First-principles data

the reaction CCHC(C)O* → CCHCC* + O* on Ru(10-11) was studied in r2SCAN+rVV10//rev-vdW-DF2 (remark: not checked against measurements), where its reaction energy (each species adsorbed separately) equals -0.61 eV.